Crystal & Space group & Case & Theory & Remark & Result & measured \\
\hline
AuPd$_2$In$_3$ & P4/mmm, #123 & - & r²SCAN+SOC & - & density of states within about 0.2 eV of the Fermi level 0.308 states/eV per atom & - \\
WV$_4$C$_5$ & P$\bar{6}$m2, #187 & lattice parameters set to WMo$_4$C$_5$ values & DFT-LDA & - & density of states within about 0.2 eV of the Fermi level 1.042 states/eV per atom; largest spin moment on one atom 0.000 μB & - \\
SrAlPd2Ga & I-4m2 & - & HSE06 hybrid DFT & - & computed band gap 0.00 eV & - \\
kesterite copper cadmium germanium sulfide & I$\bar{4}$, #82 & - & HSE06 hybrid DFT & - & computed band gap 1.68 eV & Cu2CdGeS4 (orthorhombic, Pmn21): band gap = 2.05 eV \\
titanium digermanide (TiGe$_2$) & I4/mmm, #139 & lattice parameters set to MoGe$_2$ values & r2SCAN meta-GGA & - & lowest optical phonon at the zone centre (negative if imaginary) 148.9 cm⁻¹ & - \\
LiVCoAl & F-43m & - & revPBE0 & - & volume 11.6 Å³ per atom & - \\
TiNi$_2$ & Fd$\bar{3}$m, #227 & +0.8% axial strain in the [001] direction & HSE06 hybrid DFT & - & density of states within about 0.2 eV of the Fermi level 0.542 states/eV per atom; energy relative to the unstrained cell 0.552 meV/atom; uniaxial stress, positive in tension 1.806 GPa & - \\
TiNi$_2$As$_2$ & P$\bar{3}$m1, #164 & - & r²SCAN+rVV10 & - & volume 14.8 Å³ per atom & - \\
RbNaZn$_2$P$_2$ & P4mm, #99 & - & MS1 & - & formation energy -0.38 eV per atom & - \\
RbAgBr$_2$ & R$\bar{3}$m, #166 & - & DFT-LDA & - & volume 27.7 Å³ per atom & - \\
L21 NbNi$_2$Sn & - & - & LAK & - & density of states within about 0.2 eV of the Fermi level 0.490 states/eV per atom; mean Fermi velocity 4.305 10⁵ m/s & - \\
VIrRh2 & P4/mmm & - & PET-OMAD-S (machine-learned potential) & - & volume 13.4 Å³ per atom & - \\
Na$_2$PtSe$_2$ & Cmc2$_1$, #36 & +2.4% axial strain in the [010] direction & PET-MAD-S 1.6 (machine-learned potential) & - & volume 22.8 Å³ per atom & - \\
In3PtSn8 & Pm-3m & - & r²SCAN+SOC & - & formation energy 0.04 eV per atom & - \\
Si$_3$C & P$\bar{4}$m2, #115 & ε$_{biax}$ = +0.8% in the (001) plane & Tersoff (force field) & doubtful: it relaxed to a cell whose proportions differ from the given one's by over 8% & energy relative to the unstrained cell 0.931 meV/atom; mean in-plane stress, positive in tension 1.304 GPa & - \\
TaNbWMo & I4/mmm, #139 & ε$_{biax}$ = -0.5% in the (001) plane & r2SCAN meta-GGA & - & volume 16.6 Å³ per atom & - \\
In$_3$Al$_2$GaSb$_6$ & P31m, #157 & ε$_{biax}$ = +0.75% in the (0001) plane & SevenNet-0 (machine-learned potential) & without LO-TO splitting & highest zone-center phonon frequency 269 cm⁻¹ & - \\
Sr$_2$Zn$_2$In$_2$Al$_3$Ga & C2, #5 & lattice parameters set to Sr$_2$Zn$_2$In$_2$Cd$_3$Ga values & GGA-PBEsol & without LO-TO splitting & highest zone-center phonon frequency 285 cm⁻¹ & - \\
CaNiZnSi$_2$ & I$\bar{4}$m2, #119 & - & GGA-PBEsol & without LO-TO splitting & highest zone-center phonon frequency 415 cm⁻¹ & - \\
NaRbSe & P4/nmm, #129 & - & DD-r²SCANH & - & computed smallest direct gap 3.152 eV & - \\
Os6AlSi & P4/mmm & on the lattice of Ni6AlSi & r2SCAN meta-GGA & - & lowest optical phonon at the zone centre (negative if imaginary) 41.77 cm⁻¹ & - \\
ZnCd$_5$S$_4$Se$_2$ & Cm, #8 & - & HISS & - & computed smallest direct gap 2.373 eV & - \\
carbon disulfide (CS$_2$) & Pa$\bar{3}$, #205 & - & HSE06+D3 & - & computed band gap 4.43 eV & - \\
ordered Rb$_{0.75}$K$_{0.25}$I & Cmmm, #65 & ε$_{biax}$ = -1% in the (001) plane & r2SCAN meta-GGA & - & longest distance from K to its first shell of neighbours 3.606 Å; strain normal to the (001) plane 0.827 % & - \\
LaZnGe$_2$Si & I4mm, #107 & - & MACE-MPA-0 (machine-learned potential) & without LO-TO splitting & highest zone-center phonon frequency 304 cm⁻¹ & - \\
CaV$_2$Ga$_4$ & I4/mmm, #139 & - & r2SCAN meta-GGA & - & density 6.151 g/cm³; mean distance to the nearest neighbour 2.661 Å; lattice constant a 6.645 Å; lattice constant c 5.146 Å; mean distance from the Ca site to its 4 nearest neighbours 2.813 Å & - \\
CuInTeS & Cc, #9 & - & GGA-PBEsol & - & density 5.658 g/cm³; mean distance to the nearest neighbour 2.405 Å; lattice constant a 8.239 Å; lattice constant b 8.243 Å; lattice constant c 7.144 Å; β of the conventional cell 125.1 ° & - \\
VCrPt$_4$ & Pmmm, #47 & +1.5% axial strain in the [010] direction & HSE06 hybrid DFT & - & density of states within about 0.2 eV of the Fermi level 0.518 states/eV per atom; spin polarisation near the Fermi level 22.87 % & - \\
CsRb3Te2 & P-4m2 & - & GGA-PBEsol & - & formation energy -1.00 eV per atom & - \\
Zr3VN4 & Pmm2 & - & r2SCAN meta-GGA & - & volume 11.2 Å³ per atom & - \\
HfZrIr$_2$As$_2$ & P$\bar{4}$m2, #115 & - & PBEsol+U & - & bulk modulus 174 GPa & - \\
InGeGaTe$_3$ & Fmm2, #42 & - & GGA-PBEsol & - & density of states within about 0.4 eV of the Fermi level 0.376 states/eV per atom & - \\